First-principles data

crystal; space group; system; method; average distance between the defect O atom and 3 neighboring Si atoms [Å]; total magnetic moment (spin contribution) [Bohr magnetons]
4H-SiC; P63mc; O on C's site, 4H polytype, charge +1, Cs symmetry; r²SCAN; 1.852; 1